α-cristobalite SiO2(101) with 4.9 single silanols per nm², band of the skeletal bend at N bonded to two C and Hf (mixed with the torsion of CH3 bonded to N; Hf-N stretch of N bonded to two C and Hf; one mode per cell) at the reacting site after the step O-Hf(C5H5)(NMe2)2* → O-HfH(C5H5)(NMe2)* + MeN=CH2 (earlier: HfCp(NMe2)3 binds at O-H and loses NMe2 as HNMe2), 1.6 nm² cell
functional: rev-vdW-DF2
remark: such values missed their lab check in r2SCAN+rVV10; the product may have lower forms
harmonic wavenumber: 326 cm-1

otherwise H-covered Si(110), band of the bend of SiH bonded to three Si (4 modes per cell) at the reacting site before the step SiH3* → SiH* + H2(g) (at two bonded surface atoms (Si-SiH3 and Si-H)), 1.3 nm² cell
functional: r²SCAN+rVV10
harmonic wavenumber (intensity-weighted mean): 629 cm-1
harmonic wavenumber with D in place of H: 470 cm-1